First-principles data

Q: What does rev-vdW-DF2 give for a parallel bilayer of WS2 sliding from AbA BcB to AbA CaC stacking (at +1% biaxial strain, sites lettered from the bottom, anions in capitals) (remark: not checked against measurements)?
A: The lattice constant (fixed at the lone layer's with this strain) is 3.202 Å, the change in the electrostatic potential step (vacuum above minus below) is 128.9 mV, the switchable 2D polarization (half the magnitude of the change in the vertical dipole per area) is 0.571 pC/m, the 2D elastic constant C11 of one layer is 139.6 N/m and the 2D elastic constant C12 of one layer is 29.3 N/m.

Task: estimate the r²SCAN+rVV10 result for a parallel bilayer of BN sliding from Ab Bc to Ab Ca stacking (at +2% biaxial strain, sites lettered from the bottom, anions in capitals) (remark: not checked against measurements).
Answer: lattice constant (fixed at the lone layer's with this strain) 2.548 Å, change in the electrostatic potential step (vacuum above minus below) -254.7 mV, switchable 2D polarization (half the magnitude of the change in the vertical dipole per area) 1.128 pC/m, interlayer binding energy 19.24 meV/Å², sliding barrier 4.93 meV per unit cell and sliding barrier per area 0.877 meV/Å²